trigonal HfMnNiZn2Ge4 (P3m1, no. 156) by DFT (r2SCAN) → V/N 18.1 Å³/atom